Computed values

Sn2SSeTe2 (P3m1), -2% biaxial strain in the (0001) plane
functional: HSE06+D3(BJ)
volume per atom: 25.5 A^3/atom

lead magnesium selenide (PbMg5Se6) (C2/m, no. 12)
functional: DFT-LDA
volume per atom: 21.5 A^3/atom